First-principles data

formula, symmetry, system, functional, density of states within about 0.4 eV of the Fermi level [states/eV per atom], spin polarisation near the Fermi level [%], net spin moment of the cell [μB], largest spin moment on one atom [μB]
V3RuRh4, Amm2, "neutral V vacancy (site 1 of 3), 32-atom cell", r²SCAN, 0.830, 11.92, 8.738, 1.320